First-principles data

Calculations on MgZrFeGe2 [C2/m] with rev-vdW-DF2 yield a density of states N(E) averaged over approximately E_F ± 0.2 eV of 0.682 states/eV per atom.
With r²SCAN+SOC, we obtain for orthorhombic Zr2Ag2Mg3Sn [Fmmm] (at the lattice parameters of Zr2Ag2In3Sn) a density of states N(E) averaged over approximately E_F ± 0.2 eV of 0.610 states/eV per atom.